When the reaction Ge-S + H2S → Ge-SH + H-S of one molecule with one Ge-S bond in amorphous GeS2 (at one 2.21 Å bond picked as typical, with the attacked Ge bonded to 4 S, and the leaving S to 2 Ge at an angle of 98° to the bond) is calculated with r²SCAN+rVV10 (remark: this method missed its lab check on reaction energies; a learned potential made the glass), the free energy of reaction (each gas at 1 bar, 25 °C) is 1.13 eV, the free energy of reaction (each gas at 1 bar, 400 °C) is 1.67 eV and the free energy of reaction (each gas at 1 bar, 900 °C) is 2.33 eV.
When the reaction Zr-O + CH3OH → Zr-OCH3 + H-O of one molecule with one Zr-O bond in ZrO2 with an amorphous structure (for one 2.02 Å Zr–O bond chosen for its low-energy transition state, attacked Zr coordinated by 6 O, leaving O by 3 Zr, Zr–O–Zr angles 130° and 132° to that bond) is calculated with r²SCAN+rVV10 (remark: this method missed its lab check on reaction energies; a learned potential made the glass; other bonds change too; the search is unsure in glasses with a metal; the attacked bond doesn't fully break), the free energy of reaction (each gas at 1 bar, 25 °C) is 0.93 eV, the free energy of reaction (each gas at 1 bar, 400 °C) is 1.69 eV and the free energy of reaction (each gas at 1 bar, 900 °C) is 2.65 eV.
When the reaction Si-O + H2S → Si-SH + H-O of one molecule with one Si-O bond in amorphous HfSiO4 (at one 1.63 Å bond picked for a low transition state, with the attacked Si bonded to 4 O, and the leaving O to 1 Si and 1 Hf at an angle of 121° to the bond) is calculated with r²SCAN+rVV10 (remark: this method missed its lab check on reaction energies; a learned potential made the glass; other bonds change too; the search is unsure in glasses with a metal), the free energy of reaction (each gas at 1 bar, 25 °C) is 0.83 eV, the free energy of reaction (each gas at 1 bar, 400 °C) is 1.44 eV and the free energy of reaction (each gas at 1 bar, 900 °C) is 2.19 eV.
When the reaction Sn-O + H2 → Sn-H + H-O of one molecule with one Sn-O bond in amorphous ZnSnO3 (at one 1.96 Å bond picked for a low product, with the attacked Sn bonded to 5 O, and the leaving O to 1 Sn and 2 Zn at angles of 110° and 112° to the bond) is calculated with r²SCAN+rVV10 (remark: this method missed its lab check on reaction energies; a learned potential made the glass; other bonds change too; the search is unsure in glasses with a metal; reducing the cations instead may be far more favourable; the attacked bond doesn't fully break), the free energy of reaction (each gas at 1 bar, 25 °C) is 0.58 eV, the free energy of reaction (each gas at 1 bar, 400 °C) is 1.07 eV and the free energy of reaction (each gas at 1 bar, 900 °C) is 1.72 eV.
We ran r²SCAN+rVV10 on the reaction In-O + HCl → In-Cl + H-O of one molecule with one In-O bond in In2O3 with an amorphous structure (for a single typical 2.27 Å bond, target In 5-fold coordinated by O, leaving O 4-fold by In at 89°, 92° and 115° to the bond) (remark: this method missed its lab check on reaction energies; a learned potential made the glass; other bonds change too; the search is unsure in glasses with a metal; the molecule falls apart with no barrier) and found that its free energy of reaction (each gas at 1 bar, 25 °C) is 1.62 eV, its free energy of reaction (each gas at 1 bar, 400 °C) is 2.23 eV and its free energy of reaction (each gas at 1 bar, 900 °C) is 3.03 eV.
When the reaction Si-O + HBr → Si-Br + H-O of one molecule with one Si-O bond in normal-density amorphous SiO2 generated by bond switching (for cleavage of one 1.64 Å bond selected for a low transition-state energy, where the attacked Si has 4 O neighbors and the departing O has 2 Si neighbors, with an Si–O–Si angle of 113°) is calculated with r²SCAN+rVV10 (remark: this method missed its lab check on reaction energies; the glass is a bond-switching model), the free energy of reaction (each gas at 1 bar, 25 °C) is 1.06 eV, the free energy of reaction (each gas at 1 bar, 400 °C) is 1.61 eV and the free energy of reaction (each gas at 1 bar, 900 °C) is 2.31 eV.
We ran r²SCAN+rVV10 on the reaction La-O + NH3 → La-NH2 + H-O of one molecule with one La-O bond in La2O3 with an amorphous structure (at one 2.55 Å bond chosen for a low-lying TS, where the attacked La has 6 O neighbors and the leaving O has 4 La, at 89°, 94° and 122° to the bond) (remark: this method missed its lab check on reaction energies; a learned potential made the glass; other bonds change too; the search is unsure in glasses with a metal; the attacked bond doesn't fully break) and found that its free energy of reaction (each gas at 1 bar, 25 °C) is 0.17 eV, its free energy of reaction (each gas at 1 bar, 400 °C) is 0.79 eV and its free energy of reaction (each gas at 1 bar, 900 °C) is 1.57 eV.
We ran r²SCAN+rVV10 on the reaction Al-N + NH3 → Al-NH2 + H-N of one molecule with one Al-N bond in Al3O3N with an amorphous structure (Al–N 2.04 Å, one bond taken as typical, target Al linked to 4 O and 1 N, outgoing N linked to 4 Al at 108°/117°/124° to the bond) (remark: this method missed its lab check on reaction energies; a learned potential made the glass; other bonds change too; the search is unsure in glasses with a metal; the molecule splits at another bond first) and found that its free energy of reaction (each gas at 1 bar, 25 °C) is 2.46 eV, its free energy of reaction (each gas at 1 bar, 400 °C) is 3.16 eV and its free energy of reaction (each gas at 1 bar, 900 °C) is 4.06 eV.